Calculated properties

Q: What does DFT-LDA give for A15 Nb3Si (space group Pm-3n)?
A: The near-Fermi-level density of states (DOS, window half-width ≈ 0.4 eV) is 1.101 states/eV per atom.

Q: What does SevenNet-l3i5 (machine-learned potential) give for CrPdAg2 (space group P4/mmm) (remark: doubtful: it relaxed to a cell whose proportions differ from the given one's by over 8%)?
A: The volume per atom is 16.9 Å³/atom.